Calculated properties

When tetragonal tantalum arsenide (space group I4_1md, #109) is calculated with HISS, the theoretical band gap is 0.00 eV. When Ca2NI (space group P63/mmc) is calculated with HSE06 hybrid DFT, the theoretical band gap is 3.51 eV. Experiment gives ZnS0.5Te0.5 (alloy) a band gap of 2.36 eV. We ran DFT (PBEsol) on Zn2STe (space group R3m) and found that its theoretical band gap is 0.28 eV. When tetragonal LaPbO2Br (space group I4mm, #107) is calculated with r2SCANh, the theoretical band gap is 4.04 eV. When ZnInAsTe (space group R3m) (on the lattice of ZnInAsSe) is calculated with HSE06 hybrid DFT, the theoretical band gap is 1.35 eV. When tetragonal GeSi4C4Sn (space group I-4, #82) (uniaxially strained by -0.75% along [001]) is calculated with TASK, the theoretical band gap is 1.52 eV. We ran HSE06 hybrid DFT on tetragonal Al2CS (space group P-4m2, #115) and found that its theoretical band gap is 1.19 eV. When tetragonal KLi2BN2 (space group I4/mmm, #139) is calculated with optB88-vdW, the theoretical band gap is 3.18 eV.